DFT results

Calculations on a nitrogen-on-oxygen substitution in rocksalt MgO (charge 0, spin 1/2, about D3d symmetry, nucleus: Mg with 5 O at 2.07 to 2.12 Å and 1 N at 2.14 Å, 2.14 Å from the atom with the most spin, mean of 6 alike) with PBEsol on HSE06 geometries (remark: the isotropic part lacks core polarization) yield an A_iso(²⁵Mg) of 0.36 MHz and a b(²⁵Mg) = (A∥ − a)/2 of -0.73 MHz.